Simulation summary

We ran vdW-DF3-opt1 on Ti3S3SeTe2 [P31m, trigonal] and found that its density of states within about 0.2 eV of the Fermi level is 0.389 states/eV per atom.